First-principles data

crystal  symmetry  system  experiment  functional  result
Cl6MgNi2  C2/m, no. 12  -  -  r2SCAN+rVV10  density 3.195 g/cm³; mean distance to the nearest neighbour 2.403 Å; lattice constant a 15.31 Å; lattice constant b 3.504 Å; lattice constant c 7.075 Å; β of the conventional cell 103.9 °
NbRh6TiTl4  Cmmm, no. 65  -  -  r²SCAN  density 12.71 g/cm³; mean distance to the nearest neighbour 2.749 Å; lattice constant a 6.303 Å; lattice constant b 20.81 Å; lattice constant c 3.139 Å; mean distance from the Tl site to its 14 nearest neighbours 3.064 Å
BaMn2O6Y  P4/mmm, no. 123  -  -  GGA-PBEsol  density 6.400 g/cm³; mean distance to the nearest neighbour 2.051 Å; lattice constant a 3.830 Å; lattice constant c 7.642 Å; mean distance from the Y site to its 12 nearest neighbours 2.606 Å
Br3CrH4N  P63, no. 173  -  -  r²SCAN  density 3.347 g/cm³; mean distance to the nearest neighbour 1.679 Å; lattice constant a 7.432 Å; lattice constant c 6.426 Å; mean distance from the Cr site to its 6 nearest neighbours 2.652 Å
AlSb  Cmcm, no. 63  -  AlSb (zincblende, F-43m): density = 4.23 g/cm³  GGA-PBEsol  density 5.388 g/cm³; mean distance to the nearest neighbour 2.802 Å; lattice constant a 5.615 Å; lattice constant b 6.269 Å; lattice constant c 5.209 Å; shortest distance from Al to another atom 2.802 Å
CNNbZr  P4/mmm, no. 123  -  -  GGA-PBEsol  density 7.631 g/cm³; mean distance to the nearest neighbour 2.245 Å; lattice constant a 3.174 Å; lattice constant c 4.538 Å; mean distance from the Zr site to its 6 nearest neighbours 2.253 Å
AsCdCs2K2P  R-3m, no. 166  R-3m-type order, 100% pairs of dissimilar atoms  -  HSE  density 3.115 g/cm³; mean distance to the nearest neighbour 3.091 Å; lattice constant a 5.916 Å; lattice constant c 59.36 Å
AlCoNb4W2  R-3m, no. 166  -  -  r²SCAN  density 10.44 g/cm³; mean distance to the nearest neighbour 2.724 Å; lattice constant a 4.529 Å; lattice constant c 22.18 Å; mean distance from the Al site to its 8 nearest neighbours 2.814 Å